OsK$_{2}$CsO$_{4}$(100) (I-4m2), 6.4 Å thick film / r2SCAN / surface energy: 0.33 J m-2
CoRuHfSc(110) (P4mm), 6.7 Å thick film / HSE06 (remark: doubtful: it includes the strain energy of another functional's geometry) / surface energy: 2.32 J m-2
Hf2Nb2CN3 (P2/m), (110) surface, 5.3 Å film / r2SCAN / surface energy: 2.05 J m-2
GaAl2PAs2 (Immm), (001) surface, 22.7 Å film / PBEsol / surface energy: 0.80 J m-2
In$_{6}$MgCa$_{2}$(11-20) (P-3m1), 9.6 Å thick film / TM (remark: doubtful: it includes the strain energy of another functional's geometry) / surface energy: 0.85 J m-2
La3RuSn (P21/m), (010) surface, 7.2 Å film / PBEsol / surface energy: 1.04 J m-2
Sr2MgPt2Sn3 (Cm), (010) surface, 6.6 Å film / HSE06 (remark: doubtful: it includes the strain energy of another functional's geometry) / surface energy: 0.93 J m-2
Ni$_{4}$PtCo$_{2}$(010) (Imm2), 8.7 Å thick film / EAM (force field) / surface energy: 2.14 J m-2
trilithium arsenide (Li$_{3}$As) (P6$_{3}$/mmc), (0001) facet, 15.6 Å thick film / PBEsol / surface energy: 0.48 J m-2
NaAuC2 (P4/mmm), (110) surface, 5.3 Å film / HSE06 / surface energy: 0.15 J m-2
Ir8Pd (I4/mmm), (001) surface, 3.8 Å film / r2SCAN / surface energy: 2.90 J m-2
Y2Ge3 (Immm), (001) surface, 8.3 Å film / r2SCAN / surface energy: 1.82 J m-2
NbVO$_{4}$(001) (I4$_{1}$/a), 5.1 Å thick film / PBEsol (remark: doubtful: the cells may differ in a second way, such as a distortion that only some of them made, so their differences needn't come from the stated change) / surface energy: 0.62 J m-2
HfCuZn (P-62m), (10-10) surface, 5.8 Å film / PET-OMAD-S (machine-learned potential) / surface energy: 2.18 J m-2
InGaNAs (P3m1), (11-20) surface, 7.5 Å film / r2SCAN / surface energy: 0.57 J m-2
Al$_{6}$Ti(100) (C2/m), 4.7 Å thick film / HSEsol (remark: doubtful: it includes the strain energy of another functional's geometry) / surface energy: 1.06 J m-2
NbTi$_{2}$Ge$_{6}$(001) (C222), 20.2 Å thick film / HSEsol (remark: doubtful: it includes the strain energy of another functional's geometry) / surface energy: 1.99 J m-2
plutonium dodecaboride (PuB$_{12}$) (Fm-3m), (001) facet, 11.1 Å thick film / HSE06 (remark: doubtful: it includes the strain energy of another functional's geometry) / surface energy: 4.22 J m-2
YInSe3 (P21/m), (010) surface, 6.2 Å film / PBEsol / surface energy: 0.56 J m-2
AuBa$_{2}$Si(11-20) (R3m), 6.7 Å thick film / PET-MAD-S 1.6 (machine-learned potential) / surface energy: 0.55 J m-2
PtHfGe(001) (Pnma), 19.1 Å thick film / PBEsol / surface energy: 2.27 J m-2
half-Heusler PtYbSb(110), 4.6 Å thick film / PET-OMat-S (machine-learned potential) / surface energy: 1.04 J m-2
BiAuCa$_{2}$(110) (Fm-3m), 10.6 Å thick film / LDA (remark: doubtful: it includes the strain energy of another functional's geometry) / surface energy: 0.66 J m-2
CoRuCaSi$_{2}$(100) (I-4m2), 6.0 Å thick film / PBEsol / surface energy: 2.08 J m-2
Al$_{5}$AgTi$_{4}$(110) (P4/mmm), 6.0 Å thick film / PBEsol / surface energy: 1.75 J m-2
Pt$_{3}$V(0001) (P6$_{3}$/mmc), 8.9 Å thick film / HSE06 (remark: doubtful: it includes the strain energy of another functional's geometry) / surface energy: 1.53 J m-2
Mg3ZnIn2 (P4/mmm), (110) surface, 6.7 Å film / MACE-MPA-0 (machine-learned potential) / surface energy: 0.56 J m-2
ZrAuGa (Pnma), (010) surface, 8.0 Å film / PBEsol / surface energy: 2.02 J m-2
Cu$_{4}$Pt(001) (I4/m), 3.7 Å thick film / SOGGA / surface energy: 2.01 J m-2
Sn$_{6}$In$_{2}$CuAu$_{3}$(10-10) (P-3m1), 11.4 Å thick film / HSE06 (remark: doubtful: it includes the strain energy of another functional's geometry) / surface energy: 0.53 J m-2
BaMg2Au (Cmcm), (001) surface, 12.6 Å film / BEEF-vdW (remark: doubtful: it includes the strain energy of another functional's geometry) / surface energy: 0.66 J m-2
IrCoNiAl3 (Amm2), (010) surface, 8.2 Å film / HSE06 (remark: doubtful: it includes the strain energy of another functional's geometry) / surface energy: 1.96 J m-2